| Formula | Symmetry | Method | Result |
|---|---|---|---|
| K2NiF4-type barium orthoplumbate | - | r2SCAN meta-GGA | electron mass (in the ab plane) 0.50 m_e; electron mass (along c) 0.44 m_e |
| TlAgTe | Pnma | r2SCAN+rVV10 | electron mass (along a) 0.20 m_e; electron mass (along c) 0.24 m_e; electron mass (along b) 0.26 m_e |
| NaB3SeO7 | P2_1/c | r2SCAN meta-GGA | electron mass (at 9° from [101]) 6.1 m_e; electron mass (at 26° from [10−1]) 12 m_e |
| CsKC4N6 | C2/c | r2SCAN meta-GGA | electron mass (at 19° from a) 0.61 m_e; electron mass (at 19° from the normal to the ab plane) 0.71 m_e; electron mass (along b) 0.83 m_e |
| RbK2AgO2 | Pnnm | r2SCAN meta-GGA | electron mass (along b) 0.68 m_e; electron mass (along a) 1.0 m_e; electron mass (along c) 1.1 m_e |
| LiNO2·H2O | P2_1/c | r2SCAN+rVV10 | electron mass (at 4° from a) 3.5 m_e; electron mass (along b) 25 m_e; electron mass (at 4° from the normal to the ab plane) 34 m_e |
| C4H10BaN8O6 | P-1 | r2SCAN+rVV10 | electron mass (at 8° from [1−10]) 24 m_e |
| RbNiSbF6 | P3 | r2SCAN+U | electron mass (in the ab plane) 7.3 m_e; electron mass (along c) 9.0 m_e |
| Li3DyY2S6 | C2/m | r2SCAN meta-GGA | electron mass (along a) 0.45 m_e; electron mass (along b) 0.46 m_e; electron mass (normal to the ab plane) 0.56 m_e |
| sarcopside-type iron(II) orthophosphate | - | r2SCAN+U | electron mass (at 2° from c) 22 m_e; electron mass (along b) 46 m_e |
| monocalcium silicate | C2/c | r2SCAN meta-GGA | electron mass (at 25° from [10−1]) 0.43 m_e; electron mass (along b) 0.48 m_e; electron mass (at 10° from [101]) 0.54 m_e |
| K3Sm2AcSe6 | C2/m | r2SCAN+rVV10 | electron mass (along b) 0.48 m_e; electron mass (at 6° from the normal to the bc plane) 0.52 m_e; electron mass (at 6° from c) 0.71 m_e |
| C10H14ClMnN5O5 | P-1 | r2SCAN+rVV10 | electron mass (at 4° from b) 1.9 m_e; electron mass (at 10° from a) 24 m_e |
| C10H8N2O8 | P21/c | r2SCAN+rVV10 | electron mass (along a) 0.81 m_e; electron mass (along b) 2.1 m_e; electron mass (normal to the ab plane) 5.2 m_e |
| Tl2ReI4Cl2 | C2/m | r2SCAN+rVV10 | electron mass (along b) 0.54 m_e; electron mass (at 20° from [101]) 1.3 m_e; electron mass (at 17° from [10−1]) 46 m_e |
| CsAlSnF6 | Cm | r2SCAN meta-GGA | electron mass (along c) 0.77 m_e; electron mass (along b) 1.1 m_e; electron mass (along a) 1.2 m_e |
| C4H7ON | P-1 | r2SCAN+rVV10 | electron mass (at 13° from the normal to the bc plane) 2.3 m_e; electron mass (at 18° from [01−1]) 11 m_e; electron mass (at 7° from [011]) 16 m_e |
| RuMo2Te4 | P-1 | r2SCAN+rVV10 | electron mass (at 22° from [1−1−1]) 0.62 m_e; electron mass (at 16° from [01−1]) 0.66 m_e; electron mass (at 21° from the normal to the bc plane) 2.2 m_e |
| Rb2KZrOF5 | I4mm | r2SCAN meta-GGA | electron mass (in the ab plane) 0.55 m_e; electron mass (along c) 0.54 m_e |
| Na2CuPt2O6 | C2/m | r2SCAN meta-GGA | electron mass (at 11° from [10−1]) 10 m_e; electron mass (at 8° from [101]) 16 m_e; electron mass (along b) 25 m_e |
| C14H17NO2 | P2_1 | r2SCAN+rVV10 | electron mass (along b) 2.8 m_e; electron mass (at 20° from a) 8.7 m_e; electron mass (at 20° from the normal to the ab plane) 19 m_e |
| CaLaCuTe2Se | Cmcm | r2SCAN+rVV10 | electron mass (along a) 0.39 m_e; electron mass (along c) 1.1 m_e; electron mass (along b) 1.2 m_e |
| C10H14B2Cl4N2O4Pt | P-1 | r2SCAN+rVV10 | electron mass (at 9° from [1−10]) 2.3 m_e; electron mass (at 10° from the normal to the ab plane) 4.2 m_e; electron mass (at 10° from [110]) 15 m_e |
| CuFeCl5 | P-1 | r2SCAN+U+rVV10 | electron mass (at 28° from [111]) 0.85 m_e; electron mass (at 4° from c) 1.9 m_e; electron mass (at 5° from [1−10]) 38 m_e |